We ran HSE on chalcopyrite BeSiAs2 (I-42d) and found that its theoretical least direct gap is 1.64 eV.
When Ag2Cd7S8 (P-4m2) is calculated with r2SCAN+rVV10, the net magnetic moment is 0.00 μB/atom.
When K6Sn2SiS9(011) (Pnma) is calculated with r²SCAN (remark: perhaps lowered by a distortion), the surface energy is 0.22 J/m2.
We ran r²SCAN on the (02-21) surface of Co3Be2Al (P-3m1) (no spin) and found that its work function is 4.19 eV.
When KNaSbAsF10 (P1) is calculated with r2SCAN+rVV10, the depth of the self-trapped hole's level is 3.91 eV and the hole self-trapping energy is 2.16 eV.
We ran r²SCAN on Lu2O2Te (I4/mmm) and found that its shear modulus is 45 GPa and its Young's modulus is 115 GPa.
When YTi2O5F (Pnma) (ion: Cu, by: interstitial, directions: 1) is calculated with HSE06 (on a learned potential's structures, which DFT didn't relax again where its forces were small, with any size correction from that potential's own relaxations, and in HSE06's lattice), the migration barrier for interstitial Cu along the easiest path, by HSE06 is 1.94 eV.
We ran r2SCAN+rVV10 on Li4Sn (R-3m) and found that its formation energy is -0.38 eV/atom.
When PaTc3B2 (P6/mmm) is calculated with r²SCAN, the volume is 13.6 Å³/atom.
When MgReCN (P6_3mc) is calculated with DD-RSH-CAM with spin-orbit coupling, the theoretical band gap is 0.70 eV.
We ran r²SCAN on Ti2C(001) (I4_1/amd) and found that its surface energy is 2.12 J/m2.
When Li2FeO3 (C2/m) is calculated with r2SCAN+U, the net magnetic moment is 0.00 μB/atom.
When LiSb5Te2 (R-3m) is calculated with r2SCAN+D4, the volume is 28.5 Å³/atom.
We ran HSE on Ga8O11F2 (C2/m) and found that its theoretical least direct gap is 2.25 eV and its theoretical band gap with spin-orbit coupling is 2.10 eV.
We ran r²SCAN on HgMnTeO6 (P-31c) and found that its formation energy is -1.26 eV/atom.
When AlNbO3 (Cm) is calculated with r²SCAN, the volume is 10.5 Å³/atom.